Calculated properties

| Formula | Case | Method | Remark | Hf 4f7/2 CLS relative to the substrate component [eV] |
|---|---|---|---|---|
| bare monoclinic-phase HfO2 (001) substrate | surface Hf atom (bonded to 6 O; 0.9 Å below the adsorbate-free surface's top heavy atom) beside reacted SiMe3Cl (split into C3H9Si (on O) and Cl (on Hf)), θ = 0.95 nm⁻² | HSE06 ΔSCF on r²SCAN+rVV10 geometries | its lab check passed, but had no case like this; the surface is metastable, as it has a lower form; other products may be lower; less sure for a transition metal in a compound | 0.02 |